First-principles data

[HSE06 ΔSCF on r2SCAN+rVV10 geometries] bare β-Si3N4(0001), Si atom (bonded to 4 O, and to N of the surface) of intact adsorbed Si(OEt)4, coverage 0.67 per nm² (remark: not checked against measurements; the surface is metastable, as it has a lower form; partly dissociated, with a bond stretched by over 18%): core-level Si 2p3/2 binding-energy shift (relative to Si bonded to 4 O in gaseous Si(OEt)4) = 1.11 eV